Simulation summary

At the GGA-PBEsol level, the (11-20) facet of BaGePd2 (space group P63/mmc, No. 194) (t_film = 4.4 Å) shows a surface energy σ of 0.88 J m⁻².

At the r²SCAN level, the (010) facet of CdRb2S4Zn2 (space group C2/m, No. 12) (t_film = 3.9 Å) shows a surface energy σ of 0.35 J m⁻².

At the GGA-PBEsol level, the (100) facet of CrB-type BTi (t_film = 4.9 Å) shows a surface energy σ of 3.54 J m⁻².

According to r²SCAN, the (100) facet of Cd5S2Se3 (space group I-4m2, No. 119) (t_film = 4.2 Å) has a surface energy σ of 0.34 J m⁻².

According to r2SCAN+SOC, the (010) facet of In2IrLa (space group Cmcm, No. 63) (t_film = 5.1 Å) has a surface energy σ of 0.97 J m⁻².

At the PET-OMat-S (machine-learned potential) level, the (100) facet of Al2InZn2 (space group I4/mmm, No. 139) (t_film = 7.9 Å) shows a surface energy σ of 0.70 J m⁻².

According to GGA-PBEsol, the (100) surface of Sr2SbBr (space group I41/amd) (9.7 Å film) has a surface energy σ of 0.37 J m⁻².

At the LDA level, the (100) facet of Cd4MgS3Te2 (space group I-4m2, No. 119) (t_film = 8.6 Å) (remark: doubtful: it includes the strain energy of another functional's geometry) shows a surface energy σ of 0.42 J m⁻².

At the LDA level, the (110) surface of Li2BrI (space group I-42d) (6.4 Å film) (remark: doubtful: it includes the strain energy of another functional's geometry) shows a surface energy σ of 0.23 J m⁻².

According to LDA, the (110) surface of Ag5Al2 (space group I4/mmm) (10.8 Å film) (remark: doubtful: it includes the strain energy of another functional's geometry) has a surface energy σ of 1.34 J m⁻².

At the PET-OMAD-S (machine-learned potential) level, the (100) facet of Ag2RuV (space group P4/nmm, No. 129) (t_film = 8.8 Å) shows a surface energy σ of 1.93 J m⁻².

According to optB88-vdW, the (001) facet of BaRh4Sn6 (space group I-42m, No. 121) (t_film = 9.6 Å) (remark: doubtful: it includes the strain energy of another functional's geometry) has a surface energy σ of 0.87 J m⁻².

According to r2SCAN+SOC, the (11-20) facet of BaSnZn (space group P63/mmc, No. 194) (t_film = 9.3 Å) (remark: doubtful: it includes the strain energy of another functional's geometry) has a surface energy σ of 0.72 J m⁻².

At the r2SCAN+D3(BJ) level, the (100) facet of GeRhTe (space group Pbca, No. 61) (t_film = 9.5 Å) shows a surface energy σ of 1.37 J m⁻².

According to MACE-MPA-0 (machine-learned potential), the (100) facet of La2MgO6Si (space group I4/m, No. 87) (t_film = 8.0 Å) has a surface energy σ of 0.97 J m⁻².

At the PET-OMat-S (machine-learned potential) level, the (100) facet of LaNNi2Sb (space group Cmcm, No. 63) (t_film = 3.8 Å) shows a surface energy σ of 0.90 J m⁻².

According to HISS, the (100) surface of Ni4Zn3Ge (space group I4/mmm) (9.6 Å film) (remark: doubtful: it includes the strain energy of another functional's geometry) has a surface energy σ of 1.53 J m⁻².

According to GGA-PBEsol, the (110) facet of Hf2N5TiZr2 (space group I4mm, No. 107) (t_film = 4.5 Å) has a surface energy σ of 1.64 J m⁻².

According to TM, the (101) facet of Ag2InY3 (space group P4/mmm, No. 123) (t_film = 13.7 Å) (remark: doubtful: it includes the strain energy of another functional's geometry) has a surface energy σ of 1.43 J m⁻².

At the HSE06 level, the (001) facet of MgPdY (space group Pnma, No. 62) (t_film = 8.6 Å) (remark: doubtful: it includes the strain energy of another functional's geometry) shows a surface energy σ of 1.17 J m⁻².

According to HSEsol, the (10-10) facet of Ge2Mn6P (space group P-62m, No. 189) (t_film = 16.4 Å) (remark: doubtful: it includes the strain energy of another functional's geometry) has a surface energy σ of 1.46 J m⁻².

At the r²SCAN level, the (100) facet of Co2PdSi2 (space group P4/mbm, No. 127) (t_film = 6.6 Å) shows a surface energy σ of 2.13 J m⁻².

At the GGA-PBEsol level, the (100) facet of AgCu2Ni (space group I4/mmm, No. 139) (t_film = 5.6 Å) shows a surface energy σ of 1.77 J m⁻².

At the r2SCAN+SOC level, the (010) surface of Hf2ZrTiN2 (space group Amm2) (15.0 Å film) (remark: doubtful: it includes the strain energy of another functional's geometry) shows a surface energy σ of 2.42 J m⁻².